First-principles data

trigonal Cd5HgTe6 (P3m1), neutral Te antisite on the Cd site (site 2 of 5), supercell size: 36 atoms, reference: pure elements by LDA -> formation energy 2.16 eV
monoclinic MgHgZn3S5 (Cm), neutral missing Zn atom (site 3 of 3), supercell size: 30 atoms, reference: pure elements by SCAN (remark: doubtful: it includes the strain energy of another functional's geometry) -> formation energy 4.25 eV
orthorhombic RbThCuS3 (Cmcm), neutral missing Cu atom, supercell size: 36 atoms, reference: pure elements by SevenNet-l3i5 (machine-learned potential) -> formation energy 0.70 eV
C15 ZrZn2, neutral missing Zr atom, Zn-rich environment, 24 atoms per supercell by AM05 (remark: doubtful: it includes the strain energy of another functional's geometry) -> formation energy 0.98 eV
chalcopyrite BeSiN2 (I-42d), neutral H interstitial, 32-atom cell, from the pure elements by GGA-PBEsol -> formation energy 3.00 eV
GaAl11 (Amm2), neutral Ga interstitial, 36-atom cell, Ga-rich by LDA (remark: doubtful: it includes the strain energy of another functional's geometry) -> formation energy 1.74 eV
trigonal TaNbC2 (P-3m1), neutral interstitial N, supercell size: 32 atoms, reference: pure elements by PET-MAD-S 1.6 (machine-learned potential) -> formation energy 2.20 eV
cubic Ga3AlN4 (P-43m), neutral missing Al atom, supercell size: 32 atoms, reference: pure elements by GGA-PBEsol -> formation energy 9.33 eV
phenacite-type germanium nitride, neutral missing Ge atom, Ge-rich environment, 42 atoms per supercell by PET-OMat-S (machine-learned potential) -> formation energy 8.84 eV
hexagonal WTaN2 (P-6m2), neutral N self-interstitial, supercell size: 36 atoms, reference: pure elements by MACE-MPA-0 (machine-learned potential) -> formation energy 2.93 eV
Na3Cu5O4 (Cm), neutral O vacancy (next to 2 Cu), 24-atom cell, from the pure elements by PBE+D3 -> formation energy 3.89 eV
trigonal silicon (P-3m1), neutral Si self-interstitial, supercell size: 36 atoms, reference: pure elements by PET-OMat-S (machine-learned potential) -> formation energy 3.10 eV
MgZnO2 (P3m1), neutral O interstitial, 36-atom cell, from the pure elements by MACE-MPA-0 (machine-learned potential) -> formation energy 1.26 eV
tetragonal Ti2CdPb (I4/mmm), neutral Cd self-interstitial, supercell size: 32 atoms, reference: pure elements by GGA-PBEsol (remark: doubtful: it includes the strain energy of another functional's geometry) -> formation energy 3.02 eV
cubic Mg3NF3 (Pm-3m), neutral missing F atom, supercell size: 28 atoms, reference: pure elements by GGA-PBEsol -> formation energy 6.56 eV
hexagonal YSeH (P-6m2), neutral interstitial Li, supercell size: 24 atoms, reference: pure elements by GGA-PBE -> formation energy 0.90 eV
cubic SnSi7 (P-43m), neutral Sn antisite on the Si site (next to 4 Si), Sn-rich environment, 32 atoms per supercell by AM05 (remark: doubtful: it includes the strain energy of another functional's geometry) -> formation energy 0.44 eV
tetragonal Ag6InSn (P4/mmm), neutral missing Ag atom (next to 8 Ag and 4 In), supercell size: 32 atoms, reference: pure elements by GGA-PBE -> formation energy 0.60 eV
Hf5Al2C3 (R-3m), neutral C-on-Al antisite, 30-atom cell, from the pure elements by PET-OMAD-S (machine-learned potential) -> formation energy 2.76 eV
CrB (Cmcm), neutral Cr-on-B antisite, 24-atom cell, Cr-rich by MACE-MPA-0 (machine-learned potential) -> formation energy 3.30 eV
hexagonal yttrium nitride (P63/mmc), neutral missing Y atom, N-rich environment, 48 atoms per supercell by LDA (remark: doubtful: it includes the strain energy of another functional's geometry) -> formation energy 5.35 eV
SnSi5C6 (P31m), neutral C-on-Si antisite (site 2 of 2), 36-atom cell, from the pure elements by GGA-PBEsol -> formation energy 3.20 eV
RbNaF2 (R-3m), neutral Na interstitial, 28-atom cell, from the pure elements by GGA-PBEsol (remark: doubtful: it includes the strain energy of another functional's geometry) -> formation energy 2.47 eV
tetragonal LaB12Pb (P4/mmm), neutral missing B atom (site 2 of 3), supercell size: 28 atoms, reference: pure elements by GGA-PBEsol -> formation energy 3.41 eV